Computed values

With PBEsol (partly with r²SCAN force constants) + T-matrix and Boltzmann transport, we obtain for Er on the Sn site in tetragonal rutile tin(IV) oxide (defects of charge -1, no scattering by free electrons or holes, mean over crystal directions) (remark: the same calculation in r2SCAN missed its lab check on dopants that give free carriers; the defect's scattering is probably a little low) a critical defect concentration for a 10% drop in κ_L at 300 K of 3.2e+19 per cm³ and a critical defect concentration for a 50% drop in κ_L at 300 K of 5.3e+20 per cm³.
With r²SCAN-D4//ωB97X-D3(BJ), we obtain for electron-impact dissociative attachment of InBr2I gas forming InBr2 and I⁻ (remark: not checked against measurements) a thermodynamic threshold (T = 0 K) of -0.48 eV.